Computed values

Within DD-PBE0 on HSE06 geometries, the Cr_C defect in diamond (C) (charge -1, spin 1/2, about D2d symmetry, nucleus: Cr with 12 C at 1.78 to 2.57 Å, part of the defect and with the most spin) (remark: not checked against measurements) is found to have a ⁵³Cr quadrupole coupling constant of -24.2 MHz. The Cr_Al defect in α-Al2O3 (charge -2, spin 5/2, about C3 symmetry, nucleus: Cr with 3 O at 2.01 Å, part of the defect and with the most spin) was studied in PBEsol on HSE06 geometries (remark: not checked against measurements), where its ⁵³Cr quadrupole coupling constant equals -30.4 MHz.